Task: estimate the PBE result for Hf1 O4 Zr1 (Cmmm) (ε_[001] = +3%, uniaxial).
Answer: longest Zr–neighbour distance in the first coordination sphere 2.135 Å and mean strain normal to the load axis -0.972 %